## M-phase (P21/c) Hf₀.₅Zr₀.₅O₂ (001) film with 2 layers of metal ions and vacuum on both sides, Hf/Zr alternating plane by plane, after adsorption of 2 H₂O per side per 27 Å² cell
r²SCAN+rVV10 results
remark: not checked against measurements
surface stress f_xx (x along the 5.11 Å cell edge, tensile > 0): 0.30 N/m
surface stress perpendicular to the 5.11 Å cell edge (tensile positive): 1.66 N/m
magnitude of the surface shear stress along the 5.11 Å cell edge: 0.92 N/m